HSE06 gives interstitial H near the amorphous Al₂O₃/β-Ga₂O₃(-201) interface (4.7 Å from interface 1 in a-Al₂O₃, bonded to 1 O for q = +1 and to 2 Al for q = -1) (remark: one site in one model; a metastable level; this method missed its lab check; includes rebonding) a vertical level above valence band of β-Ga2O3 (charge -1 to 0) of 1.06 eV, a relaxation energy after the vertical transition (charge -1 to 0) of 2.34 eV and a mass-weighted displacement ΔQ between the charge states (0/-1) of 5.3 amu^½ Å.

HSE06 predicts that interstitial H near the amorphous SiO₂/β-Ga₂O₃(010) interface (1.6 Å from interface 2 in a-SiO₂, bonded to 1 O for q = +1 and to 1 Ga for q = -1) (remark: one site in one model; a metastable level; the H stays a proton, with its electrons on the stack's own atoms; its depth differs with its charge; this method missed its lab check; includes rebonding) has a vertical level above valence band of β-Ga2O3 (charge 0 to -1) of 5.08 eV, a relaxation energy after the vertical transition (charge 0 to -1) of 1.93 eV and a mass-weighted displacement ΔQ between the charge states (0/-1) of 10.3 amu^½ Å.